Bi4O7 (P-1, no. 2) / r2SCAN meta-GGA / elastic modulus c44 42.0 GPa / elastic modulus c55 50.9 GPa / elastic modulus c66 31.7 GPa / elastic modulus c14 6.1 GPa / elastic modulus c15 -2.7 GPa / elastic modulus c16 -12.5 GPa
K3AuSe13 (P2/c, no. 13) / r2SCAN+rVV10 / valence-band separation E_v1 − E_v2 0.01 eV
FeAu4 (I4/m) / r2SCAN meta-GGA / D(E_F) with spin-orbit interaction 0.44 per eV per atom
PdCrIrO6 (P-31c, no. 163) / r2SCAN meta-GGA / Pd-4d N(E_F) per eV per Pd atom 0.18 / Cr-3d N(E_F) per eV per Cr atom 0.60 / Ir-5d N(E_F) per eV per Ir atom 0.49 / O-2p N(E_F) per eV per O atom 0.17